formula, system, theory, remark, result
amorphous In-Zn-O with In:Zn = 5:1, "O atom (of a hydroxyl; neighbours Zn at 2.04 Å (which has 5 O), In at 2.23 Å (5 O), In at 2.36 Å (6 O); H at 0.992 Å; 0.99 Å from the defect) at interstitial H (charge +1; as a hydroxyl; nearest metals Zn at 2.4 Å, In at 2.6 Å, Zn at 2.7 Å, In at 2.7 Å and In at 2.8 Å)", r2SCAN with half a core hole, such values missed their lab check; a learned potential made the glass, shift of the onset of the O K-edge absorption (relative to the same atom without the defect) 2.29 eV; shift of the centroid of the O K-edge absorption (relative to the same atom without the defect) 1.27 eV
a-In–Ga–Zn–O with cation ratio In:Ga:Zn = 4:1:1, "O atom (neighbours Ga at 1.89 Å (which has 4 O), Ga at 1.89 Å (4 O), In at 2.27 Å (5 O), In at 2.28 Å (6 O); 2.49 Å from the defect) at an O vacancy (charge +2; the missing O was bonded to 3 In and 1 Ga; nearest metals Ga at 2.3 Å, In at 2.6 Å, In at 2.6 Å, In at 2.6 Å and Zn at 2.7 Å)", r2SCAN with half a core hole, such values missed their lab check; a learned potential made the glass, shift of the onset of the O K-edge absorption (relative to the same atom without the defect) -0.56 eV; shift of the centroid of the O K-edge absorption (relative to the same atom without the defect) -0.23 eV
amorphous Ga-Zn-O with Ga:Zn = 1:1, "O atom (neighbours Ga at 1.86 Å (which has 4 O), Ga at 1.94 Å (3 O), Zn at 1.94 Å (4 O); 3.08 Å from the defect) at an O vacancy (charge 0; the missing O was bonded to 1 Ga and 2 Zn; nearest metals Ga at 1.4 Å, Zn at 1.6 Å, Zn at 2.2 Å, Ga at 3.1 Å and Ga at 3.5 Å)", r2SCAN with half a core hole, such values missed their lab check; a learned potential made the glass, shift of the onset of the O K-edge absorption (relative to the same atom without the defect) -0.86 eV; shift of the centroid of the O K-edge absorption (relative to the same atom without the defect) -0.24 eV
amorphous In-Ga-O with In:Ga = 1:5, "O atom (neighbours Ga at 1.83 Å (which has 4 O), Ga at 1.86 Å (4 O), In at 2.27 Å (5 O); 3.31 Å from the defect) at an O vacancy (charge 0; the missing O was bonded to 3 Ga; nearest metals Ga at 1.7 Å, Ga at 2.2 Å, Ga at 2.2 Å, Ga at 3.4 Å and Ga at 3.5 Å)", r2SCAN with a full core hole, such values missed their lab check; a learned potential made the glass; includes a lasting rearrangement of the glass, shift of the onset of the O K-edge absorption (relative to the same atom without the defect) -0.49 eV; shift of the centroid of the O K-edge absorption (relative to the same atom without the defect) -0.46 eV
low-density amorphous InGaZnO4 (5.53 g/cm³), "O atom (neighbours Ga at 1.80 Å (which has 4 O), In at 2.13 Å (5 O), In at 2.20 Å (5 O); 2.74 Å from the defect) at an O vacancy (charge 0; the missing O was bonded to 2 In and 2 Ga; nearest metals Ga at 1.8 Å, In at 1.9 Å, Ga at 2.4 Å, In at 2.6 Å and Ga at 3.4 Å)", LAK with a full core hole on r2SCAN geometries, such values missed their lab check; a learned potential made the glass, shift of the onset of the O K-edge absorption (relative to the same atom without the defect) -0.01 eV; shift of the centroid of the O K-edge absorption (relative to the same atom without the defect) -0.27 eV
amorphous In-Ga-Zn oxide (In:Ga:Zn = 1:4:1), "O atom (neighbours Ga at 1.83 Å (which has 4 O), Ga at 1.99 Å (5 O), Zn at 2.09 Å (4 O); 3.23 Å from the defect) at an O vacancy (charge 0; the missing O was bonded to 2 Ga and 1 Zn; nearest metals Zn at 1.3 Å, Ga at 1.5 Å, Ga at 2.9 Å, Ga at 3.2 Å and Ga at 3.3 Å)", r2SCAN with a full core hole, such values missed their lab check; a learned potential made the glass, shift of the onset of the O K-edge absorption (relative to the same atom without the defect) -0.42 eV; shift of the centroid of the O K-edge absorption (relative to the same atom without the defect) 0.03 eV
a-In–Ga–Zn–O with cation ratio In:Ga:Zn = 1:2:1, hydroxyl's O at interstitial H (charge +1), LAK with a full core hole on r2SCAN geometries, such values missed their lab check; a learned potential made the glass; some sites include a lasting rearrangement of the glass, "shift of the onset of the O K-edge absorption (relative to the same atom without the defect, mean over 32 sites) 1.81 eV; shift of the onset of the O K-edge absorption (relative to the same atom without the defect, lowest of 32 sites) 0.89 eV; shift of the onset of the O K-edge absorption (relative to the same atom without the defect, highest of 32 sites) 2.54 eV; scatter (1σ) of the shift of the onset of the O K-edge absorption (over 32 sites) 0.43 eV; shift of the onset of the O K-edge absorption (relative to the same atom without the defect, mean over the 8 sites where it's bonded to 2 Ga) 1.61 eV; shift of the onset of the O K-edge absorption (relative to the same atom without the defect, mean over the 5 sites where it's bonded to 1 Ga and 1 Zn) 1.89 eV"
a-In–Ga–Zn–O with cation ratio In:Ga:Zn = 2:1:3, "O atom (of a hydroxyl; neighbours Zn at 2.01 Å (which has 4 O), Ga at 2.19 Å (5 O), In at 2.21 Å (6 O); H at 0.980 Å; 0.98 Å from the defect) at interstitial H (charge +1; as a hydroxyl; nearest metals Zn at 2.3 Å, In at 2.3 Å, Zn at 2.4 Å, Ga at 2.7 Å and Zn at 3.0 Å)", r2SCAN with a full core hole, such values missed their lab check; a learned potential made the glass, shift of the onset of the O K-edge absorption (relative to the same atom without the defect) 1.59 eV; shift of the centroid of the O K-edge absorption (relative to the same atom without the defect) 0.99 eV
amorphous In-Zn oxide (In:Zn = 1:2), "O atom (neighbours Zn at 1.98 Å (which has 4 O), Zn at 1.99 Å (4 O), Zn at 2.00 Å (4 O), In at 2.08 Å (5 O); 2.38 Å from the defect) at an O vacancy (charge +2; the missing O was bonded to 2 In and 2 Zn; nearest metals In at 2.4 Å, Zn at 2.5 Å, Zn at 2.7 Å, In at 2.8 Å and Zn at 2.9 Å)", r2SCAN with a full core hole, such values missed their lab check; a learned potential made the glass; includes a lasting rearrangement of the glass, shift of the onset of the O K-edge absorption (relative to the same atom without the defect) -0.31 eV; shift of the centroid of the O K-edge absorption (relative to the same atom without the defect) 0.04 eV
a-In–Ga–Zn–O with cation ratio In:Ga:Zn = 1:3:6, hydroxyl's O at interstitial H (charge +1), r2SCAN with a full core hole, such values missed their lab check; a learned potential made the glass; some sites aren't minima in HSE06; some sites include a lasting rearrangement of the glass, "shift of the onset of the O K-edge absorption (relative to the same atom without the defect, mean over 31 sites) 1.79 eV; shift of the onset of the O K-edge absorption (relative to the same atom without the defect, lowest of 31 sites) 0.83 eV; shift of the onset of the O K-edge absorption (relative to the same atom without the defect, highest of 31 sites) 2.34 eV; scatter (1σ) of the shift of the onset of the O K-edge absorption (over 31 sites) 0.37 eV; shift of the onset of the O K-edge absorption (relative to the same atom without the defect, mean over the 7 sites where it's bonded to 1 Ga and 1 Zn) 1.64 eV; shift of the onset of the O K-edge absorption (relative to the same atom without the defect, mean over the 3 sites where it's bonded to 1 Ga and 2 Zn) 1.79 eV"
amorphous In-Ga-Zn oxide (In:Ga:Zn = 1:1:2), "O atom (of a hydroxyl; neighbours Zn at 1.96 Å (which has 4 O), Zn at 2.00 Å (5 O), In at 2.29 Å (6 O); H at 1.020 Å; 1.02 Å from the defect) at interstitial H (charge +1; as a hydroxyl; nearest metals Zn at 2.4 Å, Zn at 2.4 Å, Zn at 2.5 Å, In at 2.7 Å and Zn at 2.8 Å)", LAK with a full core hole on r2SCAN geometries, such values missed their lab check; a learned potential made the glass; includes a lasting rearrangement of the glass, shift of the onset of the O K-edge absorption (relative to the same atom without the defect) 1.57 eV; shift of the centroid of the O K-edge absorption (relative to the same atom without the defect) 1.13 eV
amorphous In-Ga-O with In:Ga = 1:2, "O atom (neighbours Ga at 1.75 Å (which has 3 O), In at 2.15 Å (5 O), In at 2.26 Å (7 O); 2.79 Å from the defect) at an O vacancy (charge +2; the missing O was bonded to 2 Ga; nearest metals Ga at 2.2 Å, Ga at 2.7 Å, Ga at 2.9 Å, In at 3.4 Å and In at 3.5 Å)", r2SCAN with half a core hole, such values missed their lab check; a learned potential made the glass, shift of the onset of the O K-edge absorption (relative to the same atom without the defect) -0.51 eV; shift of the centroid of the O K-edge absorption (relative to the same atom without the defect) -0.31 eV
a-In–Ga–Zn–O with cation ratio In:Ga:Zn = 2:3:1, "O atom (of a hydroxyl; neighbours Ga at 1.91 Å (which has 4 O), In at 2.25 Å (5 O), Zn at 2.45 Å (5 O); H at 0.982 Å; 0.98 Å from the defect) at interstitial H (charge +1; as a hydroxyl; nearest metals Ga at 2.5 Å, In at 2.7 Å, In at 2.9 Å, Zn at 3.1 Å and Ga at 3.1 Å)", LAK with a full core hole on r2SCAN geometries, such values missed their lab check; a learned potential made the glass, shift of the onset of the O K-edge absorption (relative to the same atom without the defect) 2.11 eV; shift of the centroid of the O K-edge absorption (relative to the same atom without the defect) 0.99 eV
amorphous In-Zn-O with In:Zn = 2:1, "O atom (of a hydroxyl; neighbours Zn at 1.96 Å (which has 4 O), In at 2.30 Å (6 O), In at 2.30 Å (5 O); H at 0.975 Å; 0.98 Å from the defect) at interstitial H (charge +1; as a hydroxyl; nearest metals In at 2.6 Å, Zn at 2.6 Å, In at 2.7 Å, In at 2.7 Å and In at 3.0 Å)", LAK with a full core hole on r2SCAN geometries, such values missed their lab check; a learned potential made the glass; includes a lasting rearrangement of the glass, shift of the onset of the O K-edge absorption (relative to the same atom without the defect) 1.97 eV; shift of the centroid of the O K-edge absorption (relative to the same atom without the defect) 1.28 eV
amorphous Ga-Zn-O with Ga:Zn = 1:5, "O atom (neighbours Ga at 1.88 Å (which has 4 O), Zn at 1.97 Å (4 O), Zn at 2.01 Å (3 O), Zn at 2.03 Å (4 O); 3.19 Å from the defect) at an O vacancy (charge +2; the missing O was bonded to 2 Ga and 1 Zn; nearest metals Zn at 2.3 Å, Ga at 2.9 Å, Ga at 2.9 Å, Zn at 3.0 Å and Zn at 3.2 Å)", LAK with a full core hole on r2SCAN geometries, such values missed their lab check; a learned potential made the glass; includes a lasting rearrangement of the glass, shift of the onset of the O K-edge absorption (relative to the same atom without the defect) 0.30 eV; shift of the centroid of the O K-edge absorption (relative to the same atom without the defect) 0.32 eV